Task: estimate the ωB97X-D3(BJ) result for the reactant complex of the gas-phase ligand exchange WH2Cp2 + Al(C2H5)3 → WH(C2H5)Cp2 + AlH(C2H5)2 (spin-zero state).
Answer: d(Al–H) for the bond formed by the reaction 1.98 Å and Al-H MBO (bond formed on reaction) 0.16

Q: What does ωB97X-D3(BJ) give for the gas-phase ligand exchange NiCp(NO) + AlH3 → NiH(NO) + AlH2Cp?
A: The d(Al–H) of the reacting bond in the second reactant is 1.59 Å, the Mayer bond index for the Al-H bond that reacts in the second reactant is 0.95 and the Hirshfeld (stockholder) charge of aluminum in the second reactant is 0.49 e.